| Formula | Space group | System | expt. | Functional | Remark | Result |
|---|---|---|---|---|---|---|
| wurtz-kesterite Cu2ZnSiS4 | - | point defect Al_Si | - | r²SCAN with HSE06 band edges | - | E(0/−1) - E_VBM 0.17 eV; E_CBM - E(0/−1) 2.88 eV |
| ZrW2O8 | P213 | O vacancy, site 4a at 0.48 0.48 0.48 | - | DD-RSH-CAM | further charges may be stable | E(+2/+1) - E_VBM 4.77 eV; E_CBM - E(+2/+1) 2.43 eV; E(+1/0) - E_VBM 5.45 eV; E_CBM - E(+1/0) 1.75 eV |
| cubic In2O3 | - | point defect Mg_In | - | DFT-r2SCAN | - | E(0/−1) - E_VBM 0.22 eV |
| CdZnTe2 | P3m1 | point defect Cd_i | - | r²SCAN+rVV10 with HSE06 band edges | further charges may be stable | E(+2/+1) - E_VBM 0.81 eV; E_CBM - E(+2/+1) 0.88 eV; E(+1/0) - E_VBM 1.11 eV; E_CBM - E(+1/0) 0.58 eV |
| monoclinic HfO2 | P21/c | N on O's site next to Y on Hf's site | - | DFT-HSE06 | - | E(+4/+3) - E_VBM 0.71 eV; E_CBM - E(+4/+3) 4.98 eV |
| Sr2YAlTe5 | Cmc21 | point defect Zr_Y | - | DD-RSH-CAM | further charges may be stable | E(+1/0) - E_VBM 1.34 eV; E_CBM - E(+1/0) 0.66 eV |
| Sr2Zr3O8 | C2/m | point defect Al_Zr, at (0, 0, 0), Wyckoff 2a | - | DFT-HSE06 | further charges may be stable | E(+1/−1) - E_VBM 1.42 eV; E_CBM - E(+1/−1) 4.09 eV |
| CuPdSbS3 | P212121 | point defect Cu_Pd | - | DFT-HSE06 | - | E(+1/0) - E_VBM 0.14 eV; E_CBM - E(+1/0) 1.21 eV; E(0/−1) - E_VBM 1.03 eV; E_CBM - E(0/−1) 0.31 eV |
| delta-GeS2 | - | point defect Va_S, Wyckoff 16d, x = 0, y = 0.25, z = 0.01 | - | DD-RSH-CAM | further charges may be stable | E(+2/0) - E_VBM 1.12 eV; E_CBM - E(+2/0) 3.00 eV; E(0/−1) - E_VBM 3.19 eV; E_CBM - E(0/−1) 0.93 eV; E(−1/−2) - E_VBM 3.64 eV; E_CBM - E(−1/−2) 0.48 eV |
| AgNb3O8 | Ibam | point defect C_O, crystallographic position 8j, x/a = 0.01, y/b = 0.17, z/c = 0 | - | r²SCAN with HSE06 band edges | further charges may be stable | E(+4/+3) - E_VBM 2.18 eV; E_CBM - E(+4/+3) 0.86 eV; E(+3/+2) - E_VBM 2.19 eV; E_CBM - E(+3/+2) 0.85 eV; E(+2/−2) - E_VBM 2.21 eV; E_CBM - E(+2/−2) 0.83 eV |
| NaErO2 | C2/c | point defect Na_i | - | DFT-HSE06 | further charges may be stable; 4f levels left out | E(+1/0) - E_VBM 5.84 eV; E_CBM - E(+1/0) 0.03 eV |
| 4H-Ge | P63/mmc | B on Ge's site, site 4e at 0 0 0.09 | Ge (Fd-3m): defect level above the valence band = 0.01 eV (for B, acceptor ionization energy), defect level above the valence band = 0.01 eV (for B, acceptor, substitutional) | r²SCAN with HSE06 band edges | - | E(0/−1) - E_VBM 0.02 eV; E_CBM - E(0/−1) 0.55 eV |